Computed values

crystal; symmetry; system; method; remark; result
monoclinic Pt4MgGa5; Cm; -; DFT-PBEsol; -; volume 16.4 Å³/atom
Nb; Im-3m; Ba substituting for Nb, 6.25% Ba; DFT-PBEsol; -; density of states within about 0.4 eV of the Fermi level 1.287 states/eV per atom
La2SnSe5; Pbam; (100) surface, 8.1 Å film; HISS+SOC; doubtful: this k-mesh is coarse for a metal; electron affinity 5.31 eV
orthorhombic Cu2ZnGeS2Se2; Pmn21; -; DFT-PBEsol; -; formation energy -0.42 eV/atom